Hg5BiTe6 (P1), far configuration; PBEsol; shortest distance between the two Bi atoms 6.265 Å